Calculated properties

[RPBE//r²SCAN+rVV10] Ge(111) with one H on every top Ge atom after H→Br exchange of 4.8 per nm², removal of one surface atom as GeBr4(g), in-plane supercell area: 1.25 nm2 (remark: not checked against measurements; an upper bound): removal energy of the most easily removed site found, with surface species providing any ligands = 3.17 eV
[ωB97M-V with measured sublimation enthalpies and rev-vdW-DF2's formation energy of the solid] reaction 5 Ti(C6H6)2(g) + 3/2 Si3H8(g) → Ti5Si3(s) + 10 C6H6(g) + 3 H2(g) + 3/2 SiH4(g) (remark: this method missed its lab check): ΔH_298K for the reaction = -11.28 eV
[PBEsol on HSE06 geometries] ZrSiO4 (I41/amd), Y on Zr's site next to interstitial H, charge -1, spin 1/2, about C1 symmetry, nucleus: Y with 8 O at 2.22 to 2.50 Å, part of the defect, 3.74 Å from the atom with the most spin (remark: this charge is never the stable one): net unpaired spin inside the atomic Voronoi polyhedron = 0.001 electrons
[r²SCAN+rVV10] OH-terminated m-HfO2(001) (7.6 bridging OH nm⁻²), Xe atom (no bond to the surface) of reacted XeF2 (split into Xe (with no bond to the surface) and 2 × F (on Hf)), θ = 0.95 nm⁻² (remark: other products may be lower): height along the surface normal, measured from the adsorbate-free slab's topmost heavy atom = 2.6 Å
[DFT (r2SCAN)] In-Ga-Zn oxide (amorphous, 1:4:1 metal atomic ratio), O atom (neighbours Ga at 1.82 Å (which has 4 O), Ga at 1.90 Å (5 O), Ga at 1.96 Å (5 O); 2.24 Å from the defect) at an O vacancy holding one H (charge +1; as H on metal; the missing O was bonded to 1 In and 3 Ga; nearest metals Ga at 1.9 Å, Ga at 2.1 Å, Ga at 2.5 Å, In at 2.5 Å and Ga at 3.2 Å) (remark: not checked against measurements; a learned potential made the glass; without the cell's charged background, about 0.2 eV higher per unit of positive charge; with the core hole its sign may differ): initial-state ΔBE(O 1s) vs. the O mean in the defect-free film = 0.10 eV, initial-state O 1s core-level binding energy shift relative to the same atom in the defect-free structure = 0.60 eV
[r²SCAN on r²SCAN+rVV10 geometries] low-cristobalite SiO2 (101) facet terminated by single silanols at 4.9/nm², surface O atom (bonded to Si, and to Ni of the adsorbate; accepting an H bond from O; level with the adsorbate-free surface's top heavy atom) beside the adsorbed product of the step O-Ni(C5H5)* + H2S → O-Ni(SH)* + CpH (earlier: NiCp2 binds at O-H and loses Cp as CpH), θ = 0.61 nm⁻² (remark: the product may have lower forms): Bader effective charge of oxygen in the ground state = -1.42 e, atoms-in-molecules (AIM) charge on O with the core vacancy present and its charge counted = -0.83 e, local spin magnetic moment on O in the ground state = 0.11 μ_B, site-resolved O spin moment after core-hole creation = 0.01 μ_B
[r²SCAN with a full core hole] In-Zn-O in the amorphous phase (In:Zn at. ratio 1:3), O atom (neighbours Zn at 1.85 Å (which has 3 O), Zn at 1.89 Å (4 O), Zn at 1.89 Å (4 O); 3.74 Å from the defect) at an O vacancy (charge 0; the missing O was bonded to 1 In and 3 Zn; nearest metals Zn at 1.8 Å, Zn at 1.9 Å, In at 2.2 Å, Zn at 2.8 Å and Zn at 3.4 Å), broadening width 1 eV, energies corrected to reproduce the experimental peak in ZnO (remark: such values missed their lab check; a learned potential made the glass): oxygen K-edge photoabsorption onset (defined by σ reaching 0.25 Mb) = 531.74 eV, intensity-weighted mean energy of the O K-edge absorption (528–548 eV) = 538.72 eV, position of the 1st of 4 absorption peaks at the O K edge = 534.7 eV, O K-edge absorption peak energy (2nd of 4 peaks) = 536.9 eV, hν at O K-edge XAS peak 3 of 4 = 539.9 eV, oxygen K-edge absorption peak energy (4th of 4 peaks) = 544.1 eV
[optB88-vdW//rev-vdW-DF2] reaction HF* + O* → OH* + F* on Al/Cu-terminated η2-CuAl(001) (axes b < c < a) (remark: the same calculation in rev-vdW-DF2 missed its lab check): E_TS − E_IS, with the reactants adsorbed separately as the initial state = 0.06 eV
[r²SCAN ΔSCF on r²SCAN+rVV10 geometries] Si(111) slab with every first-layer Si singly terminated by H, O atom (in C3H7O; bonded to C, and to Si of the surface) of reacted acetone (turned into C3H7O (with H from the slab, on Si)), θ = 0.87 nm⁻² (remark: other products may be lower): O 1s binding energy (referenced to the vacuum level of the adsorbate-free surface, calibrated to one measured line) = 536.10 eV
[HSE06-D3(BJ)//r²SCAN+rVV10] adsorbate-free AlAs(110), neutral Te atom on As's site, 1.36 nm² simulation cell (remark: r2SCAN+rVV10 missed its lab check; its electronic state is in doubt): ΔE_seg from layer 6 to the surface layer, negative when the atom prefers the surface layer = -0.98 eV, segregation energy from the sixth atomic layer to the second atomic layer, negative if favourable = -0.35 eV, ΔE_seg from layer 6 to layer 3, negative when the atom prefers layer 3 = -0.39 eV, segregation energy from the sixth to the fourth atomic layer, negative if favourable = -0.23 eV
[HSE06 on r²SCAN geometries] In-Ga-Zn oxide (amorphous, 1:2:1 metal atomic ratio), O atom (neighbours Ga at 1.86 Å (which has 4 O), Ga at 1.92 Å (3 O), Ga at 1.93 Å (4 O); 2.87 Å from the defect) at an O vacancy holding one H (charge 0; as H on metal; the missing O was bonded to 1 In and 2 Ga; nearest metals Ga at 1.8 Å, Ga at 2.3 Å, Ga at 3.1 Å, In at 3.4 Å and Ga at 3.5 Å) (remark: a learned potential made the glass; this form is never the stable one in HSE06): s-orbital spin population in the atom's PAW sphere = 0.008 electrons, n_p↑ − n_p↓ within the atomic PAW sphere = 0.047 electrons
[r²SCAN+rVV10] single Sc atom on free-standing graphene with a divacancy, 4 rim atoms replaced by N and O in turn (remark: not checked against measurements; leaving the opening costs more): through-plane migration barrier across the sheet from the landing site = 0.71 eV
[RPBE on r²SCAN geometries] Nb2N (P-31m), Ga on Nb's site (remark: not checked against measurements): dissolution energy of Ga with elemental bulk Ga and Nb as reference states = 2.17 eV
[LAK on r²SCAN geometries] amorphous In-Ga-Zn oxide (In:Ga:Zn = 2:1:3), O atom (bonded to 1 In and 2 Zn; 3.71 Å from the defect) at interstitial H (charge -1; as H on metal; nearest metals Ga at 1.6 Å, In at 2.1 Å, In at 2.9 Å, Zn at 3.4 Å and Ga at 3.7 Å) (remark: such values missed their lab check; a learned potential made the glass; usually not the lowest form at this charge; includes a lasting rearrangement of the glass): oxygen-17 quadrupolar coupling C_Q = 5.13 MHz
[PBE0-D3(BJ)/SMD//B3LYP-D4 with no outer waters and a literature proton hydration energy] protolytic equilibrium [Ba(C2H6O7P2)(H2O)7] ⇌ H⁺ + [Ba(C2H5O7P2)(H2O)6]⁻ + H2O in aqueous medium, ligand, in any protonation state: 1-hydroxyethane-1,1-diphosphonate (remark: the same calculation in ωB97M-V/SMD missed its lab check; the method's mean absolute error on like measurements is 4.1 log units): acidity constant pK_a at 25 °C = 9.9
[PBE0-D3(BJ)//ωB97X-D3(BJ)] initial complex formed between Ta(CH3O)5 and HCOOH in the gas phase before protolytic cleavage to Ta(CH3O)4(HCOO) and CH3OH, multiplicity = 1 (remark: not checked against measurements): H(298 K) − ΣH(free reactants, 298 K) = -38.2 kJ/mol
[r²SCAN+rVV10] free-standing Hf0.5Zr0.5O2 slab (parent phase: polar orthorhombic Pca21, orientation: (100), cation layers: 6), polar axis: c, ordering: alternate Hf and Zr planes, adsorbate loading per face: 2 HF per 26 Å² (remark: not checked against measurements; the bare film is only metastable; sensitive to the arrangement of H): shift in bulk-based ionization potential from the bare-slab value (averaged over both surfaces) = -0.29 eV
[transition-state theory on r²SCAN+rVV10] In2O3 (amorphous), reaction In-O + NH3 → In-NH2 + H-O of one molecule with one In-O bond, at one 2.15 Å In–O bond chosen for a low-energy product, with the attacked In bonded to 6 O and the leaving O bonded to 4 In at 95°, 103° and 124° to the bond (remark: not checked against measurements; a learned potential made the glass; other bonds change too; may be several orders of magnitude too high; the search is unsure in glasses with a metal; leaves out any barrier to the bond's final parting; no tunnelling or back reaction): lg k at 25 °C (rate constant k in s⁻¹, reactant molecule already beside the bond) = 0.2, lg r at 25 °C (reaction frequency r per bond in s⁻¹, gas uptake equilibrated at 1 bar) = -24.1
[PBE0-D3(BJ)//ωB97X-D3(BJ)] the gas-phase ligand exchange TiHCpCl2 + SiH4 → TiH2CpCl + SiH3Cl (remark: not checked against measurements): molar reaction enthalpy Δ_rH at T = 298 K = 108.0 kJ/mol
[DFT (r2SCAN)] In-Ga-O in the amorphous phase (In:Ga at. ratio 1:5), Ga atom (bonded to 5 O; 3.14 Å from the defect) at interstitial H (charge +1; as a hydroxyl; nearest metals Ga at 2.4 Å, Ga at 2.6 Å, Ga at 2.7 Å, In at 2.8 Å and In at 2.9 Å) (remark: not checked against measurements; a learned potential made the glass; without the cell's charged background, about 0.2 eV higher per unit of positive charge; with the core hole its sign may differ): initial-state ΔBE(Ga 1s) vs. the Ga mean in the defect-free film = 0.21 eV, initial-state Ga 1s core-level binding energy shift relative to the same atom in the defect-free structure = 0.00 eV
[r²SCAN+rVV10] Ga-substituted polar orthorhombic ZrO2 with Ga on 6.25% of cation sites and 1.56% of the O sites vacant to compensate it, Zr30Ga2O63 SQS (one configuration), (001) film strained biaxially by 0%, collective polarization reversal with role reversal of polar and spacer layers: transition-state cell volume normalized per cation site = 33.78 Å³, calculated bandgap energy (at the transition state) = 4.05 eV
[ωB97X-D3(BJ)] gaseous SiCl3(hfac)⁺, doublet, cation of: trichloro(hexafluoroacetylacetonato)silane: q_Hirshfeld(Si) = 0.45 e, lowest Hirshfeld partial charge on any Cl atom = -0.01 e, Hirshfeld charge of the most positive chlorine atom = 0.14 e, Hirshfeld charge on the hfac ligand = 0.30 e, Hirshfeld spin population on the Si atom = 0.01, lowest Hirshfeld spin population among the chlorine atoms = 0.00
[hybrid DFT (HSE06)] aluminum nitride (AlN), defect pair of Si replacing Al and Zr replacing Al, charge +1, spin 1/2, about C1 symmetry, nucleus: Al with 4 N at 1.86 to 1.89 Å, 3.14 Å from the atom with the most spin (remark: the isotropic part lacks core polarization): aluminum-27 A-tensor principal value closest to zero = 13.7 MHz, intermediate-magnitude principal component of A(²⁷Al) = 13.9 MHz, largest-magnitude principal value of the ²⁷Al hyperfine tensor = 18.4 MHz
[r²SCAN+rVV10] dicobalt hexacarbonyl tert-butylacetylene adsorbed on Si0.5Ge0.5(100)-(2×1), with one Cl on each dimer atom, non-dissociative adsorption, θ = 0.41 nm⁻² (remark: one random arrangement of the alloy): Q_Bader(adsorbate), net = 0.00 e, adsorption-induced vacuum level shift = 0.12 eV
[DFT (r2SCAN)] zirconium disilicide (ZrSi2) (Cmcm), Ir replacing Zr, chemical-potential range limited by precipitation of the pure elements or by vacancies forming spontaneously, without other compounds as competing phases (remark: not checked against measurements): solution energy of Ir under Zr-rich conditions, relative to bulk Ir = 2.06 eV, solution energy of Ir under Si-rich conditions, relative to bulk Ir = 0.48 eV
[RPBE//rev-vdW-DF2] reaction Ru(EtCp)(dmpd)* → Ru(EtCp)* + dmpd* on Ru(10-15) precovered with 1.2 (EtCp) per nm², 1.69 nm² cell, dmpd: 2,4-dimethylpentadienyl: E_a from the adsorbed reactant = 0.09 eV, transition-state level on the energy profile, with the gas-phase reactant as zero = -0.61 eV
[rev-vdW-DF2] AlCl2F on the Al-terminated (100) surface of NiAl (remark: this method missed its lab check on binding energies): harmonic Gibbs free energy of adsorption at 10 Pa and 200 °C = -1.44 eV, harmonic Gibbs free energy of adsorption at 10 Pa and 300 °C = -1.18 eV, harmonic Gibbs free energy of adsorption at 10 Pa and 400 °C = -0.92 eV
[RPBE] Pt segregated to the coincidence interface between Mo(110) and TiN(001), 1 solute per 0.84 nm², 12:10 surface unit cell match, twist angle 26.2°, TiN strain -1.9% and -4.1% (remark: the same calculation in r2SCAN missed its lab check; an idealized interface, with no sites tried inside the TiN; the fracture surfaces are metastable): ΔW_sep per solute atom (Rice-Wang), solute on the Mo fracture surface, negative for embrittlement = -0.71 eV
[DFT (r2SCAN)] In-Zn-O in the amorphous phase (In:Zn at. ratio 2:1), In atom (neighbours O at 2.05, 2.16, 2.16, 2.19 and 2.25 Å; nearest metal In at 3.02 Å; 2.42 Å from the defect) at an O vacancy (charge +2; the missing O was bonded to 2 In and 2 Zn; nearest metals Zn at 2.0 Å, In at 2.2 Å, Zn at 2.3 Å, In at 2.4 Å and In at 3.6 Å) (remark: such values missed their lab check, which had only other elements; a learned potential made the glass; includes a lasting rearrangement of the glass; the sign means little, as η is near 1): ¹¹⁵In quadrupolar coupling constant C_Q = -288 MHz, EFG tensor asymmetry = 0.95
[DFT (r2SCAN)] In-Ga-O in the amorphous phase (In:Ga at. ratio 1:1), O atom (bonded to 4 In at 2.11 to 2.33 Å), pristine structure from quench run 8 (remark: such values missed their lab check; a learned potential made the glass): oxygen-17 quadrupolar coupling C_Q = -1.62 MHz, EFG tensor asymmetry = 0.71
[B2GP-PLYP-D3(BJ)//ωB97X-D3(BJ)] the gas-phase dissociation V(O)Et3 → V(O)Et2 + C2H5 (remark: not checked against measurements): bond dissociation energy D_0 = 2.38 eV
[HSE06 on r²SCAN geometries] Ga-Zn-O in the amorphous phase (Ga:Zn at. ratio 5:1), O atom (bonded to 2 Ga and 1 Zn; 2.67 Å from the defect) at interstitial H (charge -1; as a hydroxyl; nearest metals Ga at 2.5 Å, Zn at 2.6 Å, Ga at 2.7 Å, Zn at 2.8 Å and Ga at 3.0 Å) (remark: such values missed their lab check; a learned potential made the glass; metals trap two of the electrons): oxygen-17 quadrupolar coupling C_Q = 5.02 MHz